Computed values

crystal & space group & functional & IR intensity of the strongest mode [km/mol per formula unit] & volume-normalized sum of all IR mode intensities [km/mol per Å³] & strongest IR peak intensity normalized to the sum of all IR intensities [%] & maximum phonon frequency ω$_{max}$ at the Gamma point (no NAC) [cm⁻¹] \\
\hline
CuV(PO$_4$)$_2$ & P$\bar{1}$, triclinic & r²SCAN+U & 3214 & 110.50 & 22 & 1180 \\